Computed values

* HfO2 (Pca21), Hf-site W, charge 0, spin 1, about C1 symmetry, nucleus: Hf with 7 O at 2.04 to 2.25 Å, 3.51 Å from the atom with the most spin: DD-PBE0 on HSE06 geometries (remark: hardly checked against measurements for such a metal; the electron may be partly the host's own; the isotropic part lacks core polarization) isotropic component of the ¹⁷⁷Hf hyperfine tensor 5.71 MHz, ¹⁷⁷Hf anisotropic hyperfine parameter b (A∥ = a + 2b) 0.34 MHz